With LAK on r2SCAN geometries, we obtain for a Zn atom (bonded to 4 O; 2.78 Å from the defect) at an O vacancy (charge 0; the missing O was bonded to 2 Ga and 1 Zn; nearest metals Ga at 1.2 Å, Ga at 1.6 Å, Zn at 2.1 Å, Zn at 2.8 Å and Ga at 3.2 Å) in amorphous Ga-Zn oxide (Ga:Zn = 1:1) (remark: such values missed their lab check; a learned potential made the glass; the sign means little, as η is near 1) an electric quadrupole interaction constant C_Q(⁶⁷Zn) of 17.3 MHz.